Simulation summary

Q: What does PBE give for indium vanadate (InVO4) (space group Cmmm)?
A: The formation energy per atom is -1.9 eV per atom.